Simulation summary

Cs2 Ga1 H6 Mn1 (space group #164) by DFT-r2SCAN -> E_form -0.19 eV atom⁻¹
Fe1 Ni1 S4 (space group #14) by DFT-HSE06 -> E_form -0.51 eV atom⁻¹
I1 O6 Rh1 Zn1 (space group #149) by DFT-r2SCAN -> E_form -0.76 eV atom⁻¹
Cl1 Cu2 F5 K1 (space group #46) by r²SCAN+rVV10 -> E_form -1.95 eV atom⁻¹